DFT results

With r2SCAN on r2SCAN+rVV10 geometries, we obtain for a surface O atom (bonded to H and Si; donating an H bond to O; 2.5 Å below the adsorbate-free surface's top heavy atom) beside reacted EtCOOH (split into C3H5O2 (on Si) and H (on O)) on dehydrated amorphous SiO₂ with strained, exposed Si sites and 1.4 free OH/nm² (coverage = 0.69/nm2) (remark: one small patch, and a learned potential made the glass; the surface is metastable, as it has a lower form; other products may be lower) a Bader charge on O in the ground state of -1.48 e and a q_Bader(O) with the core hole (hole charge included) of -0.89 e.
With ωB97M-V//ωB97X-D3(BJ), we obtain for gaseous Y(OMe)3 (name: trimethoxoyttrium) (remark: not checked against measurements) an adiabatic ionization energy of 8.71 eV, a vertical electron affinity (VEA) of 0.11 eV, an adiabatic electron affinity of 0.32 eV and a vertical detachment energy of the anion of 0.53 eV.